HSE06 predicts that PdK$_2$Se$_2$ (No. 71) has a calculated least direct gap of 2.37 eV and a calculated band gap with spin-orbit coupling of 1.64 eV.
r2SCAN+rVV10 predicts that VRbSe$_2$ (No. 70) has a formation energy of -1.14 eV per atom.
r²SCAN gives Ga$_3$AgSr$_3$ (No. 12) a resistivity times mean free path along worst axis of 66.0 ×10⁻¹⁶ Ω m².
r²SCAN predicts that GaAg$_3$La$_3$ (No. 12) has a formation energy of -0.35 eV per atom.
HSE06 gives Cl12 Pt1 Sc7 (#148) a sizes of the largest moments within atomic spheres (Sc) of 0.60 μB.
r²SCAN predicts that PdNi$_4$Se$_8$ (No. 12) has a mean Bader basin volume (Ni) of 10.5 Å³, a mean Bader basin volume (Pd) of 16.4 Å³ and a mean Bader basin volume (Se) of 23.4 Å³.
r²SCAN predicts that BiAg$_2$Y$_5$ (No. 140) has a states at Fermi level with spin-orbit coupling of 0.91 per eV per atom.
r²SCAN predicts that Co2FeAl (Fm-3m) (remark: metallic, and in good metals electrons carry most of the heat) has an electronic thermal conductivity by Wiedemann Franz at 300 K (PBEsol) of 140 W/(m K), a bulk over shear modulus of 1.70, a longitudinal sound speed of 7.05 km/s, a transverse sound speed of 4.05 km/s, a mean sound speed of 4.49 km/s, a Debye temperature of 596 K and a minimum lattice thermal conductivity of 1.7 W/(m K).
r²SCAN predicts that Ac$_2$Ge$_2$O$_7$ (No. 1) has a formation energy of -2.82 eV per atom.
r²SCAN gives Nb$_2$BP (No. 194) a volume of 14.2 Å³ per atom.
r²SCAN gives TiBaNa$_2$O$_4$ (No. 121) a field gradient Vzz (Na) of 2.59 ×10²¹ V/m², a field gradient's asymmetry (Na) of 0.00, a quadrupole coupling size (Na) of 6.51 MHz, a highest NQR line (Na) of 3.25 MHz, a field gradient Vzz (Ba) of -4.94 ×10²¹ V/m² and a field gradient's asymmetry (Ba) of 0.00.
r²SCAN gives Ca4InGe (C2/c) a volume of 31.3 Å³ per atom.
r2SCAN+U predicts that Ba2Cu2Cm2Ti2O11 (P4/mmm) has a sizes of spin moments (with spin-orbit coupling, Cu) of 0.59 μB.
HSE06 gives Sc$_2$Nd$_2$BaO$_7$ (No. 136) (remark: 4f levels left out) a calculated least direct gap of 5.28 eV.
r²SCAN gives palmierite-type Nb$_2$Ba$_3$O$_8$ a shear modulus of 27.5 GPa, a Young's modulus of 73.4 GPa, a Poisson ratio of 0.33, a density of 5.32 g/cm³, a hydrostatic bulk modulus of 69.8 GPa and a universal anisotropy index of 0.63.
r2SCAN+U+rVV10 predicts that MnErCsBr$_6$ (No. 149) has an electron effective mass of 3.40 electron masses.